First-principles data

Na2GeS3 (space group P21/c, #14)
functional: r2SCAN+rVV10
shear modulus μ: 13 GPa
Young's modulus: 33 GPa

GaAl(BO3)2 (space group R-3)
functional: r2SCANh
net magnetization: 0.00 Bohr magnetons per atom

Dy12TiSi11O41 (space group Cm)
functional: DD-r2SCANH
remark: 4f levels left out
calculated band gap: 6.62 eV

NiHfO3 (space group R-3, #148), neutral O vacancy, O-rich
functional: r2SCAN+U
defect formation energy: 6.47 eV

Ag3VSe4 (space group P-43m)
functional: r2SCAN+rVV10
mass density: 5.09 g/cc
E_hull (compound itself excluded from the hull): 66 meV per atom
cohesive energy (E_coh): 3.49 eV per atom

NiGaGe (space group R-3m, #166)
functional: PBEsol
bulk modulus K: 119 GPa

Fe3Co3Si2 (space group Pn-3m, #224)
functional: r2SCAN
shear modulus μ: 126 GPa
Young's modulus: 323 GPa

LiGeS2 (space group P-1, #2)
functional: HSE06
mean atomic volume: 21.6 A^3/atom